First-principles data

Formula, Case, Functional, Remark, Outward kinetic energy left to the HfF4 once it has escaped (estimated after a recoil of 29.93 eV) [eV]
"initially bare amorphous HfO2, then modified (O replaced by 2 F: 2.5 per nm²)", "recoil ejection of HfF from the surface, kick along the outward normal to the group HfF as a whole with ligands that it shared with its neighbours, which has 3 Hf-O, 3 Hf-F and 1 F-Hf bonds to the surface and whose Hf lies 2.83 Å below the highest atom, 1.19 nm² cell at 0 K", r2SCAN molecular dynamics, not checked against measurements; a learned potential made the glass, 13.89